Ga7AlSiAs7 (P1), far pair by DFT (PBEsol) -> calculated largest energy gap near the Fermi level 0.701 eV, calculated energy of the lowest unoccupied state relative to the highest occupied state 0.000 eV
Ga5Al3P8 (Pmm2), neutral P vacancy (site 2 of 5), 32-atom cell by hybrid DFT (HSE06) (remark: doubtful) -> calculated largest energy gap near the Fermi level 0.870 eV, net magnetic moment of the simulation cell (spin only) 0.500 μ_B, maximum local spin moment 0.072 μ_B
Hg2 Te7 Zn5 (No. 119) by DFT (PBEsol) -> calculated largest energy gap near the Fermi level 0.388 eV, calculated energy of the lowest unoccupied state relative to the highest occupied state 0.388 eV
As1 B4 P1 Sb2 (No. 25) by AM05 -> calculated largest energy gap near the Fermi level 0.216 eV, calculated energy of the lowest unoccupied state relative to the highest occupied state 0.216 eV
Ag1 Br3 Rb2 (No. 62), Pb_{Ag}, 1-in-8 replacement by DFT (PBEsol) -> calculated largest energy gap near the Fermi level 2.565 eV, calculated energy of the lowest unoccupied state relative to the highest occupied state 0.000 eV
Mg7 N12 P4 Re1 (No. 1), mid pair by DFT (r2SCAN) -> calculated largest energy gap near the Fermi level 1.119 eV, calculated energy of the lowest unoccupied state relative to the highest occupied state 1.119 eV
Ba2 S1 Se3 Si1 (No. 11), V_{Se}⁰ (site 2 of 2), 28-site supercell by hybrid DFT (HSE06) -> calculated largest energy gap near the Fermi level 2.877 eV, calculated energy of the lowest unoccupied state relative to the highest occupied state 2.877 eV
Cd1 Cl6 Cs1 Tl1 (No. 149) by DD-r2SCANH -> calculated largest energy gap near the Fermi level 5.632 eV, calculated energy of the lowest unoccupied state relative to the highest occupied state 5.632 eV
InGa3Al4P8 (R3m) by GW (G₀W₀@PBEsol) -> calculated largest energy gap near the Fermi level 1.559 eV, calculated energy of the lowest unoccupied state relative to the highest occupied state 1.559 eV
PbGe4O9 (C2), neutral Pb-on-Ge antisite (site 2 of 3), 28-atom cell by revM11 -> calculated largest energy gap near the Fermi level 9.558 eV, calculated energy of the lowest unoccupied state relative to the highest occupied state 9.558 eV
chalcopyrite copper gallium diselenide, Re_{Cu}, 1-in-8 replacement by DFT (r2SCAN) -> calculated largest energy gap near the Fermi level 0.228 eV, calculated energy of the lowest unoccupied state relative to the highest occupied state 0.000 eV; vs experiment: undoped CuGaSe2 (chalcopyrite, I-42d): band gap = 1.63 eV (298 K, one of two listed values)
MgHgS2 (I-42d), Cl substituting for S, 1 in 16 by r2SCAN+rVV10 -> calculated largest energy gap near the Fermi level 1.683 eV, calculated energy of the lowest unoccupied state relative to the highest occupied state 0.000 eV
Hg2 S6 Se1 Zn5 (No. 8) by r2SCAN50 -> calculated largest energy gap near the Fermi level 4.422 eV, calculated energy of the lowest unoccupied state relative to the highest occupied state 4.422 eV
Pb3 S1 Se3 Sn1 (No. 25), V_{Se}⁰ (site 3 of 3), 32-site supercell by hybrid DFT (HSE06) -> calculated largest energy gap near the Fermi level 0.268 eV, calculated energy of the lowest unoccupied state relative to the highest occupied state 0.268 eV
C1 N4 Si2 (No. 41), Pt_{Si}, with 12.5% platinum by B1WC -> calculated largest energy gap near the Fermi level 1.635 eV, calculated energy of the lowest unoccupied state relative to the highest occupied state 1.635 eV
K1 P1 Pb1 (No. 186), V_{Pb}⁰, 24-site supercell by DFT (PBEsol) -> calculated largest energy gap near the Fermi level 0.525 eV, calculated energy of the lowest unoccupied state relative to the highest occupied state 0.000 eV
Si11 Sn1 (No. 157) by PBE0 -> calculated largest energy gap near the Fermi level 1.730 eV, calculated energy of the lowest unoccupied state relative to the highest occupied state 1.730 eV
Cu2 La1 O4 Y1 (No. 164), N_{O} (site 2 of 2), 1-in-16 replacement by WC -> calculated largest energy gap near the Fermi level 2.350 eV, calculated energy of the lowest unoccupied state relative to the highest occupied state 0.000 eV
K4PdP2S8 (P-1), Te substituting for S (site 4 of 4), 1 in 16 by RS-DDH -> calculated largest energy gap near the Fermi level 3.310 eV, calculated energy of the lowest unoccupied state relative to the highest occupied state 3.310 eV
Br4 Mn1 Rb2 (No. 139) by hybrid DFT (HSE06) -> calculated largest energy gap near the Fermi level 4.517 eV, calculated energy of the lowest unoccupied state relative to the highest occupied state 4.517 eV, maximum local spin moment 4.630 μ_B
ScIn4AlN6 (C2) by hybrid DFT (HSE06) -> calculated largest energy gap near the Fermi level 2.085 eV, calculated energy of the lowest unoccupied state relative to the highest occupied state 2.085 eV
MgHg3Se2Te2 (Pmm2), neutral Cu interstitial, 32-atom cell by hybrid DFT (HSE06) -> calculated largest energy gap near the Fermi level 0.297 eV, calculated energy of the lowest unoccupied state relative to the highest occupied state 0.000 eV
Se1 Te7 Zn8 (No. 156), V_{Te}⁰ (site 4 of 7), 48-site supercell by vdW-DF3-opt1 -> calculated largest energy gap near the Fermi level 0.582 eV, calculated energy of the lowest unoccupied state relative to the highest occupied state 0.582 eV
gadolinium titanate (Gd2Ti2O7) (No. 227) by hybrid DFT (HSE06) -> calculated largest energy gap near the Fermi level 4.452 eV, calculated energy of the lowest unoccupied state relative to the highest occupied state 4.452 eV, maximum local spin moment 6.830 μ_B; vs experiment: band gap = 3.5 eV (cubic pyrochlore), ordered moment = 1.9 μB (pyrochlore, for Gd, 0.25 K, less ordered Gd sublattice (1/4 of sites), 4-k model, neutron diffraction)
Al5 In3 P8 (No. 160), Ti_{Al} (site 4 of 5), 1-in-20 replacement by GAM -> calculated largest energy gap near the Fermi level 0.746 eV, calculated energy of the lowest unoccupied state relative to the highest occupied state 0.000 eV
Mo3 S2 Se6 W1 (No. 25) by hybrid DFT (HSE06) -> calculated largest energy gap near the Fermi level 1.274 eV, calculated energy of the lowest unoccupied state relative to the highest occupied state 1.274 eV
Ge1 N8 Sc6 Zn1 (No. 111), As_{N} (next to 1 Ge and 3 Sc), 1-in-16 replacement by hybrid DFT (HSE06) -> calculated largest energy gap near the Fermi level 2.470 eV, calculated energy of the lowest unoccupied state relative to the highest occupied state 2.470 eV
Cl1 Lu1 O4 W1 (No. 2), Te_{Cl}, 1-in-4 replacement by DFT (r2SCAN) -> calculated largest energy gap near the Fermi level 1.188 eV, calculated energy of the lowest unoccupied state relative to the highest occupied state 1.072 eV
Ga2 Se2 Te1 (No. 109), Bi_{Te}, 1-in-6 replacement by HISS -> calculated largest energy gap near the Fermi level 1.561 eV, calculated energy of the lowest unoccupied state relative to the highest occupied state 1.561 eV, net magnetic moment of the simulation cell (spin only) 1 μ_B, maximum local spin moment 0.372 μ_B
8H-silicon carbide by DD-RSH-CAM -> calculated largest energy gap near the Fermi level 2.972 eV, calculated energy of the lowest unoccupied state relative to the highest occupied state 2.972 eV; vs experiment: band gap = 2.86 eV (8H, indirect, exciton gap)
alpha-strontium cyanamide, Pb_{Sr}, 1-in-8 replacement by DD-r2SCANH -> calculated largest energy gap near the Fermi level 5.512 eV, calculated energy of the lowest unoccupied state relative to the highest occupied state 5.512 eV
rhombohedral perovskite potassium niobate, Pb_{K}, 1-in-7 replacement by hybrid DFT (HSE06) -> calculated largest energy gap near the Fermi level 2.994 eV, calculated energy of the lowest unoccupied state relative to the highest occupied state 0.000 eV